Computed values

| Formula | Space group | Method | Total magnetic moment per atom [μB per atom] |
|---|---|---|---|
| BBaF10P | P-62m | r2SCAN | 0.00 |